r2SCAN+rVV10 gives Nb$_4$KrF$_{22}$ (P1) a ΔE$_f$ of -2.99 eV/atom.
r²SCAN predicts that anti-K2NiF4-type Ca$_4$Bi$_2$O has a ΔE$_f$ of -1.73 eV/atom.
r²SCAN predicts that Cd$_2$Cr$_3$IrS$_8$ (R$\bar{3}$m) has a ΔE$_f$ of -0.90 eV/atom.
r2SCAN+D4 gives LiSb$_4$Te$_4$ (P$\bar{3}$m1) a ΔE$_f$ of -0.25 eV/atom.
r²SCAN gives magnesium indium selenide (MgIn$_2$Se$_4$) (I$\bar{4}$) a ΔE$_f$ of -0.93 eV/atom.
r2SCAN+rVV10 gives Er$_6$PtI$_{10}$ (P$\bar{1}$) (ISPIN = 1) a ΔE$_f$ of -1.38 eV/atom.
r2SCAN+U gives SrLaMnSbO$_6$ (Pc) a ΔE$_f$ of -2.73 eV/atom.
r2SCAN+rVV10 gives CdZnBe$_2$Te$_4$ (P2$_1$) a ΔE$_f$ of -0.47 eV/atom.
r²SCAN predicts that LuV17B36 (P6/mmm) has a ΔE$_f$ of -0.76 eV/atom.
r²SCAN predicts that BiZnO$_2$Cl (P4mm) has a ΔE$_f$ of -1.47 eV/atom.
r²SCAN gives CoCu49Ge6 (Pmm2) a ΔE$_f$ of 0.01 eV/atom.
r2SCAN+rVV10 gives Sc$_4$GeSi$_2$Te (Cmcm) a ΔE$_f$ of -1.00 eV/atom.